PBEsol on HSE06 geometries run on monoclinic HfO2 (P21/c), Sn on Hf's site next to W on Hf's site, charge 0, spin 1, about C1 symmetry finished: net spin on all the Hf atoms = 0.11 electrons, net spin on all the O atoms = 0.51 electrons, net spin on all the Sn atoms = 0.03 electrons, net spin on all the W atoms = 1.35 electrons
r2SCAN on HSE06 geometries run on HfZrO4 (Pc), W on Hf's site next to interstitial O, polar orthorhombic phase, Hf and Zr in alternate (001) planes, charge +1, spin 1/2, about C1 symmetry (remark: this charge is never the stable one) finished: net spin on all the Hf atoms = 0.00 electrons, net spin on all the O atoms = 1.03 electrons, net spin on all the W atoms = -0.03 electrons, net spin on all the Zr atoms = 0.01 electrons